According to r²SCAN molecular dynamics, the recoil ejection of SiBr from the surface of HBr-modified Si(100) (3.4 HBr nm⁻² added to the bare p(2×2) buckled-dimer surface) (single trajectory, recoil energy 19.03 eV, whole SiBr group kicked along the outward surface normal, 3 Si–Si bonds to the surface, group's Si atom 2.07 Å below the topmost atom, 1.18 nm² cell, 0 K) has an attractive force drawing SiBr back to the surface after 9.03 fs of 3.37 eV/Å, an attractive force drawing SiBr back to the surface after 18.41 fs of 4.55 eV/Å, an attractive force drawing SiBr back to the surface after 28.05 fs of 3.92 eV/Å, an attractive force drawing SiBr back to the surface after 38.02 fs of 2.67 eV/Å, an attractive force drawing SiBr back to the surface after 50.14 fs of 1.67 eV/Å and an attractive force drawing SiBr back to the surface after 61 fs of 1.70 eV/Å.